Simulation summary

wurtzite AlN, Be-for-Al substitution paired with a Be-for-Al substitution, charge -1, spin 1/2, about Cs symmetry, nucleus: N with 1 Be at 1.71 Å and 3 Al at 1.88 Å, 3.22 Å from the atom with the most spin; r2SCAN on HSE06 geometries (remark: in a test radical the isotropic part was over 25% off the all-electron value); isotropic ¹⁴N hyperfine coupling a: 2.42 MHz; axial ¹⁴N hyperfine coupling b (A∥ = a + 2b): 1.26 MHz
H-transfer step from adsorbed CH$_3$CHCH to the Ir(100) surface, CH$_3$CHCH* → CH$_3$CCH* + H*; harmonic transition-state theory on r2SCAN+rVV10//rev-vdW-DF2 (remark: the same calculation in rev-vdW-DF2 missed its lab check on barriers); log10 of the forward rate constant in s⁻¹ (200 °C): 13.0; log10 of the forward rate constant in s⁻¹ (300 °C): 13.1; log10 of the forward rate constant in s⁻¹ (400 °C): 13.1; log10 of the backward rate constant in s⁻¹ (300 °C, per site at unit coverages): 3.3
amorphous In-Ga-Zn oxide (In:Ga:Zn = 2:3:1), 11 non-hydroxyl O atoms (those within 4 Å of the defect) at interstitial H (charge +1; as a hydroxyl; nearest metals Ga at 2.4 Å, Ga at 2.5 Å, Ga at 2.6 Å, In at 2.8 Å and Zn at 2.8 Å); DFT-r2SCAN (remark: not checked against measurements; a learned potential made the glass; without the cell's charged background, about 0.2 eV higher per unit of positive charge); mean initial-state O 1s binding-energy shift (relative to the same atoms without the defect): 0.09 eV
Cu (Fm$\bar{3}$m), randomly distributed Ta_Cu substitutional defects, 5.8 defects per 100 lattice sites; DFT-PBEsol; density: 9.96 g/cm³; volume change from the perfect crystal with as many sites (uncertain by 0.5 points or more): 4.0 %
fluorinated β-Ga2O3(010), with 11.6 F per nm², ligand transfer F* + AlCl(CH3)2 → Cl* + AlF(CH3)2, which hands Cl to a top Ga atom (originally bonded to 3 F and 2 O; already with 1 Cl in place of as many F), 1.37 nm² cell; HSE06-D3(BJ)//r2SCAN+rVV10 (remark: not checked against measurements; other bonds change too; the ligand ends on another atom; the surface is metastable, as it has a lower form); reaction energy (from the most strongly bound state found to the separated products): 2.22 eV
HfS$_2$:Br (space group P-3m1) with Br substituting 2.08% of S, [Br_S] = 6.2×10²⁰ cm⁻³, layered bulk, neutral dopants in a periodic supercell, undoped r2SCAN+rVV10 lattice parameters, without SOC; TASK on r2SCAN+rVV10 geometries (remark: not checked against measurements); shift on doping of the lowest level into which the conduction band edge splits: -0.080 eV; spectral weight of the lowest level into which the conduction band edge splits: 27 %; shift on doping of the second-lowest level into which the conduction band edge splits: -0.019 eV; spectral weight of the second-lowest level into which the conduction band edge splits: 62 %; shift on doping of the third-lowest level into which the conduction band edge splits: 0.136 eV; spectral weight of the third-lowest level into which the conduction band edge splits: 9 %
Si3 Ti5 (P6$_3$/mcm), Rh diffusing by the vacancy mechanism, substitutional on the Ti site, paired with V_Ti; DFT-r2SCAN; magnetic moment of Rh (in the lowest state): 0.01 μB; relaxation volume (in the lowest state): -12.1 Å³; shortest Rh-Si distance (in the lowest state): 2.50 Å; shortest Rh-Ti distance (in the lowest state): 2.61 Å
monoclinic HfO2 (P21/c), Si on Hf's site next to Si on Hf's site, net spin 0 μB at charge -2 and 1 μB at charge -3, in a metastable form at charge -2; DFT-r2SCAN (remark: a lower electronic state was found; one charge is never the lowest (negative U); the pair isn't bound at some charges; one charge would lose its carrier to a band; from an extrapolated curve; such values missed their lab check); relaxation energy (charge -3, from the geometry of charge -2): 1.73 eV
Pd2Al3 (P-3m1), D513 structure, in shear on (11-20) along [0001], other stresses relaxed; DFT-r2SCAN (remark: the indices depend on the axes' setting, which may be turned 180° about c from the usual one); volume change (at 1.4% shear strain): 0.0 %; volume change (at 3.5% shear strain): 0.1 %; volume change (at 7% shear strain): 0.2 %; volume change (at 10.5% shear strain): 0.4 %; volume change (at 14% shear strain): 0.7 %; volume change (at 17.5% shear strain): 0.9 %
amorphous indium gallium oxide with an atomic In:Ga ratio of 1:5, O atom (neighbours Ga at 1.84 Å (which has 5 O), Ga at 1.87 Å (4 O), Ga at 1.97 Å (6 O)), pristine, quenched model 8, 1 eV broadening, energies calibrated against the measured ZnO peak; r2SCAN with a full core hole (remark: such values missed their lab check; a learned potential made the glass); onset of the O K-edge absorption (where the cross-section reaches 0.25 Mb): 533.09 eV; centroid of the O K-edge absorption (over 528 to 548 eV): 538.90 eV; peak energy of the O K-edge absorption (1st of 2 peaks): 535.0 eV; peak energy of the O K-edge absorption (2nd of 2 peaks): 538.4 eV
fluorite CaF$_2$, Br interstitial, in the lowest-lying minimum on its diffusion path; DFT-PBEsol (remark: not checked against measurements); relaxation volume (charge +1, Fermi level at the valence band top): 33.6 Å³; relaxation volume (charge +1, Fermi level at the conduction band bottom): 44.4 Å³
polar orthorhombic (Pca21) Hf0.5Zr0.5O2 with Y on 9.38% of the cation sites and V on 9.38% of the cation sites, stress-free, one quasi-random Hf13Zr13Y3V3O64 cell, uniform polarization reversal through the tetragonal structure; r2SCAN+rVV10 (remark: not checked against measurements; the polar phase is strongly distorted); switching barrier: 30.2 meV per formula unit; energy of the reversed state relative to the start, with the dopants left in place: 9.4 meV per formula unit; spontaneous polarization (half the charge switched along c): 36.8 μC/cm²
organosilicate glass (SiCOH) with one methyl group to each Si (modelled as Si22C22O33H66), reaction Si-O + H2S → Si-SH + H-O of one molecule with one Si-O bond, at one 1.61 Å bond picked as typical, with the attacked Si bonded to 3 O and 1 C, and the leaving O to 2 Si at an angle of 149° to the bond, at the transition state; r2SCAN+rVV10 (remark: the glass is a bond-switching model; a higher saddle may lie on the way); distance from the attacked Si to the leaving O: 2.06 Å; distance from the attacked Si to the molecule's S: 2.26 Å; distance from the molecule's S to the transferred H: 2.34 Å; distance from the leaving O to the transferred H: 0.97 Å
a single Sn adatom on bare ZrN(100); RPBE (remark: the same calculation in r2SCAN+rVV10 missed its lab check on metal adatoms; the program warned about an electronic state); adsorption energy from the free atom (negative if bound): -2.870 eV
Al1 Rh1 (Pm$\bar{3}$m), Mn diffusing by the vacancy mechanism, substitutional on the Al site, paired with an Al vacancy, chemical potentials limited by the elemental phases or spontaneous vacancy formation, competing compounds neglected; DFT-r2SCAN (remark: this method missed its lab check; diffusion in real samples may be far faster); activation energy of diffusion with equilibrium vacancies (Rh-rich): 2.68 eV; activation energy of diffusion with equilibrium vacancies (Al-rich): 4.46 eV
Si-C bond of Si(OH)$_3$-CF$_3$ cleaved by water in aqueous solution (a cluster model of an as-made or plasma-treated low-k film), neat H₂O, associative path, 3 added explicit H₂O; LC-ωPBE-D3(BJ)/SMD//B3LYP-D4 (remark: this method missed its lab check; the change with temperature is unreliable); log10 of the Eyring rate per bond in s⁻¹ (80 °C, in pure water): -4.2; log10 of the Eyring rate per bond in s⁻¹ (160 °C, in pure water): -2.8
single Cu adatom at a close-packed step on vicinal Au(100); transition-state theory on r2SCAN+rVV10 (remark: this method missed its lab check on barriers; the prefactor is assumed, and may be tenfold off); rate per path of descending the step by exchange (25 °C): 150000 s⁻¹; rate per path of descending the step by exchange (100 °C): 4.7e+06 s⁻¹; rate per path of descending the step by exchange (250 °C): 2.4e+08 s⁻¹; rate per path of descending the step by exchange (400 °C): 2.1e+09 s⁻¹
6-layer WSe$_2$ slab with layer registry AbA BcB CaC AbA BcB AbA, anions in capitals, stacking listed bottom to top, anions in uppercase; optB86b-vdW (remark: not checked against measurements); valence band maximum relative to the vacuum above: -5.041 eV; conduction band minimum relative to the vacuum above: -4.030 eV
O vacancy with 2 La in place of 2 Hf beside it near the interface of orthorhombic HfO2(100) on amorphous SiO2, depth into orthorhombic HfO$_2$ from interface 1: 0.3 Å; DFT-HSE06 (remark: one site in one model); net spin moment (charge state -2): 0.00 μB
uncoated MgO(100) substrate, ordered monolayer of the alcohol C12H26O (R-OH → RO* + H*, R = dodecyl, H* on a surface anion), 3.25 × 10¹⁴ molecules/cm², 2 per cell; rev-vdW-DF2 (remark: this kind of calculation missed its lab check; such changes were mostly too negative; protons moved, so the layer isn't quite the equation's product); change in work function on coating (the step in the vacuum level, with no band bending): 0.04 eV
a bilayer of GaSe-type GaInSe2 (Se-In-Ga-Se from the bottom) on GaSe-type GaInSe2 (Se-Ga-In-Se from the bottom) in AbbA BaaB stacking, sites lettered from the bottom, anions in capitals; rev-vdW-DF2 (remark: not checked against measurements); interlayer shear mode of rigid layers: 11.8 cm-1; interlayer breathing mode of rigid layers: 24.7 cm-1
gaseous n-C3F7I, name: heptafluoro-1-iodopropane; binary-encounter-Bethe (BEB) theory on Hartree-Fock orbitals with an ωB97M-V threshold (remark: this method missed its lab check); peak total electron-impact ionization cross section: 14.4 Å²
the gas-phase abstraction Ti(CH3)Cl3 + NH2 → Ti(CH2)Cl3 + NH3; ωB97X-D3(BJ); reaction entropy at 298 K and 1 bar: 24.5 J/(mol K); zero-point contribution to the reaction enthalpy: 5.7 kJ/mol
Al1 Ti1 (P4/mmm), chlorine trapped by the titanium vacancy, 4 Ti and 4 Al neighbouring Cl, after migration of one Al from its own sublattice to that of Ti; DFT-r2SCAN (remark: not checked against measurements; run without spin, though r2SCAN would give the crystal moments); binding energy of interstitial Cl to the vacancy (positive if they attract, without zero-point energy): 2.58 eV; binding energy of interstitial Cl to the vacancy (positive if they attract, with zero-point energy): 2.60 eV
Ni2Si (Pnma), Na migration by the interstitial mechanism, axes b < a < c; PBEsol on r2SCAN geometries (remark: not checked against measurements; the whole cell distorts, so it may depend on the cell's size); migration barrier (along [010]): 1.28 eV; migration barrier (in all three dimensions): 1.70 eV; solution energy at the highest saddle (against bulk Na): 6.92 eV
α-Al$_2$O$_3$, Ta interstitial, net magnetization 2 μB (q = +1), 1 μB (q = 0); HISS (remark: such values missed their lab check); emission width at 0 K (hole capture at charge 0): 0.62 eV
a-GeSe$_2$, one NH3 molecule, at one cell's bottleneck, in a ring of 10 Ge and 10 Se atoms, centred 2.37 Å from the nearest atom of the undisturbed glass, closest contact N to Se 2.65 Å; transition-state theory on r2SCAN+rVV10 (remark: not checked against measurements; a learned potential made the glass; may hold only below about 10^2 Pa; the top is approximate, as no saddle converged; uncertain by an order of magnitude or more; a real film may be far more permeable); log10 of the permeability in mol/(m s Pa) (that cell's, dilute gas, 25 °C): -16.4
In-Ga-Zn oxide (amorphous, 5:1:3 metal atomic ratio), O atom (of a hydroxyl; neighbours Zn at 2.10 Å (which has 5 O), In at 2.16 Å (6 O), In at 2.23 Å (5 O); H at 0.977 Å; 0.98 Å from the defect) at interstitial H (charge +1; as a hydroxyl; nearest metals Zn at 2.4 Å, Zn at 2.5 Å, Zn at 2.5 Å, In at 2.6 Å and In at 2.7 Å), broadening = 1 eV, energy calibrated to expt. ZnO peak; r2SCAN with half a core hole (remark: such values missed their lab check; a learned potential made the glass; the structure isn't a minimum in HSE06; includes a lasting rearrangement of the glass); onset of the O K-edge absorption (where the cross-section reaches 0.25 Mb): 533.46 eV; centroid of the O K-edge absorption (over 528 to 548 eV): 540.14 eV; peak energy of the O K-edge absorption (1st of 3 peaks): 536.0 eV; peak energy of the O K-edge absorption (2nd of 3 peaks): 539.4 eV; peak energy of the O K-edge absorption (3rd of 3 peaks): 542.5 eV
In-Ga-Zn oxide (amorphous, 3:1:1 metal atomic ratio), O atom (bonded to 2 In, 1 Ga and 1 Zn; 2.71 Å from the defect) at an O vacancy holding one H (charge -1; as H on metal; the missing O was bonded to 2 In and 1 Ga; nearest metals In at 2.0 Å, Ga at 2.2 Å, In at 2.3 Å, In at 3.4 Å and Ga at 3.6 Å); DFT-r2SCAN (remark: not checked against measurements; a learned potential made the glass; metals trap two of the electrons, and in HSE06 such forms are almost never as stable as charge +1; without the cell's charged background, about 0.2 eV higher per unit of positive charge; with the core hole its sign may differ); initial-state O 1s binding-energy shift (relative to its element's mean in the defect-free film): 0.49 eV; initial-state O 1s binding-energy shift (relative to the same atom without the defect): -0.02 eV
Al(111) (clean surface), ordered monolayer of the alcohol C10H5F17O (R-OH → RO* + ½ H2, R = 1H,1H,2H,2H-perfluorodecyl), 2.42 × 10¹⁴ molecules/cm², 1 per cell; rev-vdW-DF2; number of gauche bonds in the tails: 0 per cell; mean number of bonds to the surface: 2 per molecule; mean bond length from the molecule's O to the surface's Al: 1.95 Å
tetragonal SrTiO3 (I4/mcm), Mo on Ti's site, net spin 2 μB at charge 0 and 3 μB at charge -1; DFT-HSE06 (remark: the carrier changes its orbital on the way; depends on the cell's size; may include a distortion of the host itself; from an extrapolated curve; such barriers missed their lab check, and real ones can be far lower); classical capture barrier from the configuration-coordinate curves (hole capture at charge -1): 1.61 eV
alpha-quartz SiO$_2$, Mg-for-Si substitution paired with the H interstitial, energetically preferred configuration in each charge state; DD-r2SCAN (remark: not checked against measurements); relaxation volume (charge 0): 23.9 Å³